formula  system  method  result
petříčekite (copper diselenide)  sulfur on the selenium site, 25% S  r2SCAN meta-GGA  electronic DOS in a window of about ±0.4 eV centered on the Fermi energy 0.453 states/eV per atom
B2 FeCo(110)  5.9 Å film  DFT (PBEsol)  E_vac − EF 5.0 eV